hexagonal YNi2Zn3 (space group P6/mmm) by DFT-HSE06 -> calculated band gap 0.0 eV